DFT results

FeIr3 [Pm-3m, #221] / r2SCAN / volume 13.8 Å³ per atom
CsNaHfF6 [P4/nmm, #129] / r2SCAN / volume 19.3 Å³ per atom
Ba2AuCl2F3 [Cmme] / r2SCAN / volume 23.3 Å³ per atom
LaNi4Sb12 [Im-3, #204] / r2SCAN / volume 23.5 Å³ per atom